Calculated properties

BaCdF4 (Cmc2_1)
functional: r2SCAN0
calculated energy band gap: 7.14 eV

U2NiC2 (I4/mmm), nonmagnetic calculation
functional: r²SCAN
calculated energy band gap: 0.00 eV

Cr6PtSi (Pm-3)
functional: r²SCAN
calculated energy band gap: 0.00 eV

MgFe3B8O16 (P2)
functional: r2SCAN+U
calculated energy band gap: 3.29 eV

TiI2F2 (R3)
functional: HSE06
calculated energy band gap: 1.95 eV

β-zinc pyrovanadate
functional: r2SCAN+U
calculated energy band gap: 2.42 eV

RbBi2CuTe2Se2 (Cmcm)
functional: r2SCAN+rVV10
calculated energy band gap: 0.31 eV

ThZrCl8 (I-4)
functional: HSE06
calculated energy band gap: 3.90 eV

MnC6I2 (P-3m1)
functional: r2SCAN+rVV10
calculated energy band gap: 0.00 eV

Li3SbSe3 (R3c)
functional: HSE06
calculated energy band gap: 2.81 eV

Ta2VCAs (Cmcm)
functional: GGA-PBE
calculated energy band gap: 0.00 eV

KCu(CN)2 (C2/m)
functional: r²SCAN
calculated energy band gap: 3.41 eV

KTaS3 (Pnma)
functional: HSE06
calculated energy band gap: 1.50 eV

LiGeCl3 (P6_3)
functional: DD-RSH-CAM with spin-orbit coupling
calculated energy band gap: 5.00 eV

NaPF6 (sodium hexafluorophosphate) (R-3)
functional: HSE06
calculated energy band gap: 10.13 eV

HgBO2 (P-1)
functional: r2SCAN+rVV10
calculated energy band gap: 2.83 eV

Co3NiH2 (P-3m1)
functional: r2SCAN+rVV10
calculated energy band gap: 0.00 eV

BaSrS4 (C2)
functional: HSE06
calculated energy band gap: 2.58 eV

CaRhF7 (Imma)
functional: HSE06
calculated energy band gap: 2.17 eV

KTaSe3 (P2_1/c)
functional: HSE06
calculated energy band gap: 0.58 eV

K2Na2PdSe4 (Cmmm)
functional: r2SCAN+rVV10
calculated energy band gap: 0.00 eV

NiAl2Cl8 (C2/m)
functional: r2SCAN+rVV10
calculated energy band gap: 2.55 eV

NaBPO4F (Cc)
functional: r²SCAN
calculated energy band gap: 6.66 eV

NaLuCdF6 (P3)
functional: PBE0
calculated energy band gap: 8.06 eV